First-principles data

| crystal | space group | method | result |
|---|---|---|---|
| Cs2CrTiCl6 | C2/m | r2SCAN+U+rVV10 | volume 27.5 Å³/atom |
| LiNbSe<sub>2</sub> | P6<sub>3</sub>/mmc | HSEsol | theoretical band gap 0.98 eV |
| PaS<sub>3</sub>Se<sub>3</sub>U<sub>2</sub> | P-62m | r2SCAN | magnetic moment 0.56 μB/atom |
| Ti2Pd3 | Cmcm | PBE | magnetic moment 0.00 μB/atom |
| NiSb<sub>2</sub>V | P-3m1 | r2SCAN+rVV10 | magnetic moment 0.00 μB/atom |
| S<sub>4</sub>Tc<sub>2</sub>Zn | I-4m2 | r2SCAN | formation energy -0.61 eV/atom |
| BaF<sub>6</sub>NaY | P-6 | r2SCAN | magnetic moment 0.00 μB/atom |
| F<sub>2</sub>KOW | I2<sub>1</sub>2<sub>1</sub>2<sub>1</sub> | r2SCAN+rVV10 | magnetic moment 0.00 μB/atom |
| CaMoO<sub>6</sub>Te | P-42<sub>1</sub>m | r2SCAN+U | density 4.60 g/cm³; energy above competing phases 55 meV/atom |
| F<sub>6</sub>MnPdTl<sub>2</sub> | P4/mmm | HSE06 | theoretical band gap 2.75 eV |
| F<sub>3</sub>RbXe | P6<sub>3</sub>/mmc | r2SCAN | magnetic moment 0.00 μB/atom |
| BaBiF6 | P1 | HSE06 | theoretical band gap 2.73 eV |